DFT results

When a shorted capacitor of wurtzite AlN (0001) between Pt(111) electrodes (8 cation planes thick, fcc Pt strained to fit the film, abrupt single-domain model, with 2/3 N added for each outermost cation at its top interface, polarized away from the top interface, planes counted from the interface that the polarization points away from) is calculated with r2SCAN+rVV10 (remark: not checked against measurements; an electrode reconstructed), the density of states at the Fermi level in cation plane 7 is 0.0035 per eV per cation and the density of states at the Fermi level in cation plane 8 is 0.0081 per eV per cation.
We ran r2SCAN+rVV10 on Sn-doped polar orthorhombic Hf0.5Zr0.5O2 (Pca2₁) with Sn on 6.25% of cation sites (ε = +2% (biaxial), (111) film, Hf15Zr15Sn2O64 SQS supercell, uniform P reversal along the tetragonal-mediated path) (remark: this method missed its lab check; real films switch at far lower fields) and found that its intrinsic coercive field from the path's steepest slope (forward) is 10.5 MV/cm and its intrinsic coercive field from the path's steepest slope (backward) is 10.9 MV/cm.
When a wurtzite Al0.75Y0.25N(0001) capacitor with Hf(0001) electrodes under short-circuit boundary conditions (thickness 8 cation planes, ordered alloy with minority-cation zigzag chains, hcp Hf at the film's in-plane lattice, single-domain, layers numbered from the interface with negative bound charge (P pointing away from it)) is calculated with r2SCAN+rVV10 (remark: not checked against measurements; the electrode is strained by up to 5.0%; an interface reacted), the density of states at the Fermi level in cation plane 1 is 0.17 per eV per cation, the density of states at the Fermi level in cation plane 2 is 0.042 per eV per cation, the density of states at the Fermi level in cation plane 3 is 0.0037 per eV per cation, the density of states at the Fermi level in cation plane 4 is 0.00063 per eV per cation, the density of states at the Fermi level in cation plane 5 is 0.00023 per eV per cation and the density of states at the Fermi level in cation plane 6 is 0.0019 per eV per cation.
We ran rev-vdW-DF2 on the reaction Mo(CO)2* → Mo(CO)* + CO* on Mo/Si-terminated tetragonal MoSi2(110) (remark: this method puts whole depositions too far uphill) and found that its reaction energy (each species adsorbed separately) is 0.47 eV.